Simulation summary

As measured, CdSe (P63mc) has a C44 of 13.17 GPa (hexagonal), a Poisson's ratio of 0.37, a longitudinal speed of sound of 3.86 km/s (300 K), a transverse speed of sound of 1.54 km/s (300 K) and a Debye temperature of 180 K.
Q: What does DFT-PBEsol give for cadmoselite (cadmium(II) selenide)?
A: The elastic constant C44 is 12.78 GPa, the Poisson's ratio (Hill average) is 0.370, the longitudinal speed of sound in a polycrystal is 3.580 km/s, the transverse speed of sound in a polycrystal is 1.627 km/s and the elastic Debye temperature is 179.3 K.

Task: estimate the MACE-MPA-0 (machine-learned potential) result for Al$_{3}$RhIr$_{2}$Zr$_{3}$ (P$\bar{6}$2m).
Answer: elastic constant C44 92.36 GPa, Poisson's ratio (Hill average) 0.368, longitudinal speed of sound in a polycrystal 4.970 km/s, transverse speed of sound in a polycrystal 2.268 km/s and elastic Debye temperature 293.8 K

Q: What does DFT-PBEsol give for ordered In$_{0.5}$Al$_{0.5}$Se (R3m)?
A: The elastic constant C44 is 27.29 GPa, the Poisson's ratio (Hill average) is 0.263, the longitudinal speed of sound in a polycrystal is 4.045 km/s, the transverse speed of sound in a polycrystal is 2.295 km/s and the elastic Debye temperature is 268.8 K.

Task: estimate the PET-OMat-S (machine-learned potential) result for Co$_{2}$PdGe$_{2}$ (P4/mbm).
Answer: elastic constant C44 49.15 GPa, Poisson's ratio (Hill average) 0.334, longitudinal speed of sound in a polycrystal 5.210 km/s, transverse speed of sound in a polycrystal 2.599 km/s and elastic Debye temperature 368.2 K

Task: estimate the PET-OMat-S (machine-learned potential) result for Ru$_{4}$VSc$_{3}$ (P4/mmm).
Answer: elastic constant C44 52.27 GPa, Poisson's ratio (Hill average) 0.315, longitudinal speed of sound in a polycrystal 5.618 km/s, transverse speed of sound in a polycrystal 2.922 km/s and elastic Debye temperature 388.2 K

Q: What does DFT (r2SCAN) give for SnTiZr (I4/mmm) (remark: doubtful)?
A: The elastic constant C44 is 54.15 GPa, the largest spin moment on one atom is 0.979 μB and the Poisson's ratio (Hill average) is 0.292.

Q: What does PET-MAD-S 1.6+D3(BJ) (machine-learned potential) give for K$_{2}$CsAt$_{3}$ (P$\bar{3}$m1)?
A: The elastic constant C44 is 8.12 GPa, the Poisson's ratio (Hill average) is 0.375, the longitudinal speed of sound in a polycrystal is 1.829 km/s, the transverse speed of sound in a polycrystal is 0.817 km/s and the elastic Debye temperature is 73.33 K.

Q: What does MACE-MPA-0 (machine-learned potential) give for ZnMn$_{2}$C (R3m)?
A: The elastic constant C44 is 80.42 GPa, the Poisson's ratio (Hill average) is 0.228, the longitudinal speed of sound in a polycrystal is 5.542 km/s, the transverse speed of sound in a polycrystal is 3.291 km/s and the elastic Debye temperature is 488.4 K.

When CdSiP2 (I-42d) is measured, the Debye temperature is 282 K (chalcopyrite).
Task: estimate the DFT (r2SCAN) result for chalcopyrite cadmium silicon diphosphide.
Answer: elastic constant C44 58.57 GPa, Poisson's ratio (Hill average) 0.280, longitudinal speed of sound in a polycrystal 5.967 km/s, transverse speed of sound in a polycrystal 3.296 km/s and elastic Debye temperature 394.9 K

Task: estimate the MACE-MPA-0 (machine-learned potential) result for ordered Mg$_{0.5}$Cd$_{0.25}$Hg$_{0.25}$Se (I$\bar{4}$2m).
Answer: elastic constant C44 22.39 GPa and Poisson's ratio (Hill average) 0.336

Task: estimate the PET-MAD-S 1.6 (machine-learned potential) result for ZrTiZnGa (I-4m2).
Answer: elastic constant C44 83.42 GPa, Poisson's ratio (Hill average) 0.281, longitudinal speed of sound in a polycrystal 5.132 km/s, transverse speed of sound in a polycrystal 2.831 km/s and elastic Debye temperature 365.9 K

Q: What does PET-OMAD-S (machine-learned potential) give for Bi$_{2}$GaZr$_{6}$ (P$\bar{6}$2m)?
A: The elastic constant C44 is 59.05 GPa, the highest zone-centre vibration of the computed cell is 262.7 cm⁻¹, the Poisson's ratio (Hill average) is 0.305, the longitudinal speed of sound in a polycrystal is 4.311 km/s, the transverse speed of sound in a polycrystal is 2.284 km/s and the elastic Debye temperature is 270.7 K.